With r2SCAN+rVV10, we obtain for the reaction SiMe3(NMe2) → SiMe3* + NMe2* (with further changes of bonds; SiMe3(NMe2) = (dimethylamino)trimethylsilane) on hydroxylated monoclinic HfO2(-111), with 2.3 terminal OH and 2.3 bridging OH per nm² (1.31 nm² cell) a transition-state Bader charge of the reacting Hf atom of 2.73 e, a transition-state Bader charge of the reacting O atom of -1.35 e, a transition-state Bader charge of the reacting Si atom of 2.95 e and a transition-state Bader charge of the reacting N atom of -1.35 e.